Computed values

With vdW-DF, we obtain for intermetallic Sc3Mn2CuPb3 (Amm2) a magnetization M of 0.73 μ_B/atom.
With BEEF-vdW, we obtain for a (100)-oriented intermetallic Ir3Co surface (Imm2) (6.7 Å thick) a magnetization M of 0.61 μ_B/atom.
Calculations on FeRhNi2 (I4/mmm) with HSE12s yield a magnetization M of 1.55 μ_B/atom.
With HISS, we obtain for vanadium silver oxide (V2AgO6) (P-1) a magnetization M of 0.11 μ_B/atom.
With GGA-PBEsol, we obtain for a (100)-oriented intermetallic TaCo2Al5 surface (I4/mmm) (9.7 Å thick) a magnetization M of 0.08 μ_B/atom.
With GGA-PBEsol, we obtain for a (11-20)-oriented intermetallic PtPdNi2 surface (R3m) (6.7 Å thick) a magnetization M of 0.54 μ_B/atom.
Calculations on Ba3FeRuZnO9 (P3m1) with vdW-DF2 (remark: not the ground state) yield a magnetization M of 0.37 μ_B/atom.
With r2SCAN meta-GGA, we obtain for intermetallic Ir2Ni3Pt9Ag2 (I4/mmm) (remark: doubtful) a magnetization M of 0.28 μ_B/atom.